{"compound": "Co₃Cu₄", "space_group": "R3̄m, #166", "system": "+3% biaxial strain in the (0001) plane", "method": "PET-OMat-S (machine-learned potential)", "total energy per atom referenced to zero strain [meV atom⁻¹]": 20.48, "average in-plane stress (tensile positive) [GPa]": 9.064}
{"compound": "SnWO₅", "space_group": "Pm, #6", "system": "-1.6% biaxial strain in the (001) plane", "method": "DFT-r2SCAN", "total energy per atom referenced to zero strain [meV atom⁻¹]": 6.085, "average in-plane stress (tensile positive) [GPa]": -4.681}
{"compound": "Hf₂NbMoN₄", "space_group": "P6̄m2, #187", "system": "+1% biaxial strain in the (0001) plane", "method": "PET-OMAD-S (machine-learned potential)", "total energy per atom referenced to zero strain [meV atom⁻¹]": 3.110, "average in-plane stress (tensile positive) [GPa]": 4.623}
{"compound": "GeSiO4", "space_group": "Cmmm", "system": "+1.5% shear strain between [010] and [100]", "method": "rigid-ion Morse (force field)", "total energy per atom referenced to zero strain [meV atom⁻¹]": 0.916, "τ_shear [GPa]": 2.181}
{"compound": "YIn₃N₄", "space_group": "Cmmm, #65", "system": "-0.75% biaxial strain in the (100) plane", "method": "MACE-MPA-0 (machine-learned potential)", "total energy per atom referenced to zero strain [meV atom⁻¹]": 1.516, "average in-plane stress (tensile positive) [GPa]": -2.434}
{"compound": "MnPS₃", "system": "freestanding sheet, -0.75% biaxial strain in its plane", "method": "PET-OMat-S (machine-learned potential)", "total energy per atom referenced to zero strain [meV atom⁻¹]": 0.832, "average in-plane stress σ_2D (+ tensile, − compressive) [N/m]": -0.574}
{"compound": "ordered LiTa₀.₅Nb₀.₅O₃", "space_group": "R3, #146", "system": "-2.4% biaxial strain in the (0001) plane", "method": "PET-OMAD-S (machine-learned potential)", "total energy per atom referenced to zero strain [meV atom⁻¹]": 8.541, "average in-plane stress (tensile positive) [GPa]": -5.480}
{"compound": "Cd₂TiSnO₆", "space_group": "R3, #146", "system": "-1.6% biaxial strain in the (0001) plane", "method": "DFT-PBEsol", "total energy per atom referenced to zero strain [meV atom⁻¹]": 7.082, "average in-plane stress (tensile positive) [GPa]": -5.119}
{"compound": "AgBi₂S₃Br", "space_group": "P2₁/m, #11", "system": "+2.4% uniaxial strain along [100], other dimensions held", "method": "DFT-PBEsol", "total energy per atom referenced to zero strain [meV atom⁻¹]": 2.536, "σ (uniaxial, tension positive) [GPa]": 1.596}
{"compound": "Ga₂AlBAs₄", "space_group": "Pm, #6", "system": "+1.5% uniaxial strain along [100]", "method": "GFN1-xTB (tight binding)", "total energy per atom referenced to zero strain [meV atom⁻¹]": 1.153, "σ (uniaxial, tension positive) [GPa]": 1.220}
{"compound": "Hf₃Ti₄N₇", "space_group": "Immm, #71", "system": "+3.6% shear strain between [100] and [010]", "method": "PET-OMat-S (machine-learned potential)", "total energy per atom referenced to zero strain [meV atom⁻¹]": 5.268, "τ_shear [GPa]": 4.536}
{"compound": "AgMg₂GaSe₄", "space_group": "Pmn2₁, #31", "system": "+1.2% biaxial strain in the (010) plane", "method": "DFT (LDA)", "total energy per atom referenced to zero strain [meV atom⁻¹]": 1.624, "average in-plane stress (tensile positive) [GPa]": 0.865}
{"compound": "ordered GaP₀.₇₅As₀.₂₅", "space_group": "P4̄m2, #115", "system": "-2.4% biaxial strain in the (001) plane", "method": "PBE+D3", "total energy per atom referenced to zero strain [meV atom⁻¹]": 10.26, "average in-plane stress (tensile positive) [GPa]": -3.299}
{"compound": "ordered KCl₀.₅Br₀.₅", "space_group": "R3̄m, #166", "system": "+1% biaxial strain in the (0001) plane, other dimensions held", "method": "DFT-r2SCAN", "total energy per atom referenced to zero strain [meV atom⁻¹]": 0.555, "average in-plane stress (tensile positive) [GPa]": 0.374}
{"compound": "MgZn3O4", "space_group": "Pmm2", "system": "-0.75% biaxial strain in the (001) plane", "method": "BLYP+D3", "total energy per atom referenced to zero strain [meV atom⁻¹]": 0.256, "average in-plane stress (tensile positive) [GPa]": -0.435}
{"compound": "ordered Ba₀.₅Ca₀.₅Hf₀.₅Zr₀.₅O₃", "space_group": "I4̄, #82", "system": "+1% biaxial strain in the (100) plane", "method": "DFT-r2SCAN", "total energy per atom referenced to zero strain [meV atom⁻¹]": 2.670, "average in-plane stress (tensile positive) [GPa]": 3.308}
{"compound": "In₄Sb₃Bi", "space_group": "Pmm2, #25", "system": "+3% shear strain between [010] and [001]", "method": "MACE-MPA-0 (machine-learned potential)", "total energy per atom referenced to zero strain [meV atom⁻¹]": 2.339, "τ_shear [GPa]": 0.677}
{"compound": "ordered ZrGe₀.₅Si₀.₅O₄", "space_group": "I4̄, #82", "system": "-2% biaxial strain in the (001) plane", "method": "CHGNet 0.3.0 (machine-learned potential)", "total energy per atom referenced to zero strain [meV atom⁻¹]": 9.067, "average in-plane stress (tensile positive) [GPa]": -7.150}
{"compound": "ordered ZnIn₀.₅Al₁.₅O₄", "space_group": "Cm, #8", "system": "+2% uniaxial strain along [100]", "method": "PBEsol+D3(BJ)", "total energy per atom referenced to zero strain [meV atom⁻¹]": 3.379, "σ (uniaxial, tension positive) [GPa]": 5.218}
{"compound": "HfSiO₄", "space_group": "Cmmm, #65", "system": "+2.4% biaxial strain in the (001) plane", "method": "AM05", "total energy per atom referenced to zero strain [meV atom⁻¹]": 15.41, "average in-plane stress (tensile positive) [GPa]": 10.09}
{"compound": "K2TaNbO6", "space_group": "P4/mmm", "system": "+1.8% shear strain between [001] and [100]", "method": "PBEsol0", "remark": "doubtful: it includes the strain energy of another functional's geometry", "total energy per atom referenced to zero strain [meV atom⁻¹]": 1.173}
{"compound": "MnTiO₃-II", "system": "+3% biaxial strain in the (0001) plane, other dimensions held", "method": "MACE-MPA-0 (machine-learned potential)", "total energy per atom referenced to zero strain [meV atom⁻¹]": 23.99, "average in-plane stress (tensile positive) [GPa]": 10.44}
{"compound": "hexagonal close-packed Ti", "system": "+1% biaxial strain in the (0001) plane", "method": "MEAM (force field)", "total energy per atom referenced to zero strain [meV atom⁻¹]": 2.021, "average in-plane stress (tensile positive) [GPa]": 1.801}
{"compound": "Cd4SeSTe2", "space_group": "Pm", "system": "-1.2% biaxial strain in the (001) plane", "method": "DFT-r2SCAN", "total energy per atom referenced to zero strain [meV atom⁻¹]": 2.125, "average in-plane stress (tensile positive) [GPa]": -0.798}
{"compound": "ordered Ga₀.₇₅Al₀.₂₅N", "space_group": "Cm, #8", "system": "-1% biaxial strain in the (001) plane", "method": "GFN1-xTB (tight binding)", "total energy per atom referenced to zero strain [meV atom⁻¹]": 1.417, "average in-plane stress (tensile positive) [GPa]": -1.784}
{"compound": "ordered Hf₀.₅Zr₀.₂₅Ti₀.₂₅O₂", "space_group": "Pmm2, #25", "system": "-1.5% uniaxial strain along [100]", "method": "PET-OMAD-S (machine-learned potential)", "total energy per atom referenced to zero strain [meV atom⁻¹]": 2.598, "σ (uniaxial, tension positive) [GPa]": -3.987}
{"compound": "layered perovskite Sr2RuO4", "space_group": "I4/mmm", "system": "-1.5% biaxial strain in the (001) plane", "method": "CHGNet 0.3.0 (machine-learned potential)", "total energy per atom referenced to zero strain [meV atom⁻¹]": 4.113, "average in-plane stress (tensile positive) [GPa]": -3.541}
{"compound": "ReNbS₂Te₂", "system": "freestanding sheet, +2.4% biaxial strain in its plane", "method": "SevenNet-0 (machine-learned potential)", "total energy per atom referenced to zero strain [meV atom⁻¹]": 8.441, "average in-plane stress σ_2D (+ tensile, − compressive) [N/m]": 1.597}
{"compound": "ordered In₁.₅Ga₀.₅O₃", "space_group": "R32, #155", "system": "+0.75% biaxial strain in the (10-10) plane", "method": "DFT-PBEsol", "total energy per atom referenced to zero strain [meV atom⁻¹]": 0.914, "average in-plane stress (tensile positive) [GPa]": 1.924}
{"compound": "Na₂Pt", "space_group": "P6₃/mmc, #194", "system": "+1% biaxial strain in the (10-10) plane", "method": "DFT (LDA)", "total energy per atom referenced to zero strain [meV atom⁻¹]": 0.756, "average in-plane stress (tensile positive) [GPa]": 0.655}
{"compound": "HfTiS6", "system": "sheet, +1% biaxial strain in its plane", "method": "PET-MAD-S 1.6 (machine-learned potential)", "total energy per atom referenced to zero strain [meV atom⁻¹]": 1.658, "average in-plane stress σ_2D (+ tensile, − compressive) [N/m]": 1.165}
{"compound": "Sr2HfZrO6", "space_group": "I4/m", "system": "-3% biaxial strain in the (110) plane, other dimensions held", "method": "DFT-PBE", "total energy per atom referenced to zero strain [meV atom⁻¹]": 34.62, "average in-plane stress (tensile positive) [GPa]": -13.94}